Compound	Space group	Case	Method	Remark	Result
the gas-phase dissociative ionization e⁻ + CoEt(CO)4 → Co(CO)4⁺ + C2H5 + 2 e⁻	-	-	PBE0-D3(BJ)//ωB97X-D3(BJ)	not checked against measurements; the double hybrid and the other functionals disagree; a ground state's spin is unsure	thermodynamic threshold energy at 0 K 8.82 eV
bare β-Si3N4(0001)	-	N atom (in C6H14NSi; bonded to 2 C and Si) of reacted SiH3(NiPr2) (split into C6H14NSi (on N and Si), H (on Si) and 2 × H (on N)), coverage 0.67 per nm²	HSE06 ΔSCF on r2SCAN+rVV10 geometries	its lab check passed, but had no case like this; the surface is metastable, as it has a lower form; other products may be lower	N 1s core-level binding energy (CLBE, from the surface's pre-adsorption vacuum level, aligned to one measured peak) 403.45 eV; N 1s BE shift from the substrate signal 0.80 eV
amorphous In-Zn mixed oxide with a molar In-to-Zn ratio of 1:1	-	O atom (of a hydroxyl; neighbours Zn at 1.93 Å (which has 4 O), Zn at 1.94 Å (4 O); H at 0.980 Å; 0.98 Å from the defect) at interstitial H (charge -1; as a hydroxyl; nearest metals Zn at 2.5 Å, Zn at 2.6 Å, Zn at 2.7 Å, In at 2.9 Å and Zn at 3.2 Å)	LAK on r2SCAN geometries	such values missed their lab check; a learned potential made the glass; it may ionize in a larger cell; metals trap two of the electrons, and in HSE06 such forms are almost never as stable as charge +1; the sign means little, as η is near 1	¹⁷O quadrupolar coupling constant C_Q 6.06 MHz; electric field gradient asymmetry parameter 0.96
InGaZnO$_{4}$ quenched into the amorphous state at 270 K ps⁻¹	-	Zn atom (neighbours O at 1.93, 2.01 and 2.02 Å; H at 1.65 Å; nearest metal Zn at 2.98 Å; 1.65 Å from the defect) at an O vacancy with one H 4.0 Å away (charge +1; as H on metal; the missing O was bonded to 1 In and 2 Zn; the metals nearest to the vacant site are Zn at 1.8 Å, In at 2.2 Å, Zn at 2.3 Å, In at 2.8 Å and Ga at 3.1 Å)	r²SCAN	not checked against measurements; a learned potential made the glass; includes a lasting rearrangement of the glass; without the cell's charged background, about 0.2 eV higher per unit of positive charge; with the core hole its sign may differ	initial-state ΔBE(Zn 1s) vs. the Zn mean in the defect-free film 0.64 eV; Zn 1s binding energy shift without final-state effects, relative to the same atom in the absence of the defect 0.31 eV
substitutional Al on W sites at the WSi$_{2}$(110)/TaN(0001) interface (tetragonal WSi$_{2}$, Ta-terminated WC-type TaN)	-	solute on the most open W site, one per 0.71 nm², 4:9 cell match, 0.2° rotation, TaN strain 3.1% and 2.3%	r²SCAN	not checked against measurements; an idealized interface, with no sites tried inside the TaN	segregation energy E$_{seg}$ (zero: solute substituting in bulk WSi$_{2}$, negative: bound) -2.12 eV
second transition state in the aqueous cleavage of the B-O bond of B(OH)2-OSi(OH)3 (a cluster model of borosilicate glass) by acid hydrolysis with H3O⁺	-	2 further explicit waters, etchant at 1 mol/L, associative path; at this point: H transfer	ωB97M-V/SMD//B3LYP-D4	a structure keeps a stray imaginary mode	WBI of the B–O bond to the leaving group 0.66; intrinsic atomic orbital partial charge on the central boron atom 0.92 e; net atomic charge of the leaving O from IAO population analysis -0.82 e
zinc-blende Si$_{0.5}$Ge$_{0.5}$	-	substitutional tungsten impurity at the silicon site, an ordered alloy, charge 0, spin 1, about Td symmetry, nucleus: Si with 4 Ge at 2.40 Å, 3.95 Å from the atom with the most spin, mean of 12 alike	DD-PBE0 on HSE06 geometries	-	spin density integrated over the atom's Voronoi cell 0.018 electrons
V_Ga close to the interface of Al$_{2}$O$_{3}$ on the Ga-terminated (001) face of GaAs	-	IF 1, upper cation-terminated (001) GaAs face against Al$_{2}$O$_{3}$, depth 0.1 Å in GaAs, NN: 2 As, 3 O	HSE	one site in one model	net spin polarization N↑ − N↓ in charge state -3 0.00 μ_B; smallest O-O interatomic distance across the vacant site (charge state -3) 2.97 Å
gaseous YCl2(NHtBu)	-	name: (tert-butylamido)dichloroyttrium	ωB97M-V//ωB97X-D3(BJ)	-	proportion of N 2p character in the vertically ionised molecular orbital 74 %; proportion of C 2p character in the vertically ionised molecular orbital 10 %; proportion of Y 4d character in the vertically ionised molecular orbital 9 %; share of the vertical-ionization hole orbital not accounted for by the isolated atoms' occupied shells 4 %; root-mean-square radius of the orbital emptied on vertical ionisation 1.5 Å
cubic BAs	F-43m	As on B's site next to C on As's site, charge -1	r²SCAN	such values missed their lab check, which had only other elements; one k-point can split like atoms by about 0.3 eV	boron 1s initial-state chemical shift in binding energy, referenced to the perfect lattice and averaged over the 2 atoms in the lower-valued of 2 distinct sets lying 2.1 Å from the centre of the defect -0.34 eV; B 1s BE(defective) − BE(pristine), initial state only, single atom, higher-valued of 2 kinds of site at 2.1 Å from the defect centre -0.18 eV; initial-state B 1s core-level binding-energy shift relative to the perfect crystal, averaged over 3 atoms 4.1 Å from the defect center -0.44 eV; B 1s binding energy shift relative to defect-free bulk in the initial-state approximation (single atom 4.5 Å from the defect centre) -0.43 eV
orthorhombic Si$_{2}$CN$_{4}$ (silicon carbodiimide nitride)	Aea2, no. 41	substitutional erbium impurity at the carbon site	DD-RSH-CAM	this charge state isn't settled	nearest-neighbour Er–N distance, charge state -4 2.06 Å; displacement of Er from the lattice site in charge state -4 1.83 Å; nearest-neighbour Er–N distance, charge state -5 2.07 Å; displacement of Er from the lattice site in charge state -5 1.83 Å
amorphous Ga-Zn oxide (Ga:Zn = 1:1)	-	O atom (neighbours Ga at 1.87 Å (which has 4 O), Ga at 1.90 Å (3 O), Zn at 2.05 Å (4 O); 2.06 Å from the defect) at an O vacancy (charge 0; the missing O was bonded to 2 Ga and 1 Zn; nearest metals Ga at 1.4 Å, Zn at 1.9 Å, Ga at 2.0 Å, Ga at 3.3 Å and Ga at 3.4 Å), 1 eV broadening, energy scale calibrated to ZnO's measured peak	r2SCAN with a full core hole	such values missed their lab check; a learned potential made the glass	oxygen K-edge XAS onset (0.25 Mb cross-section threshold) 531.64 eV; centroid energy of the O K-edge absorption spectrum between 528 and 548 eV 538.52 eV; O K-edge absorption peak energy (single peak) 534.7 eV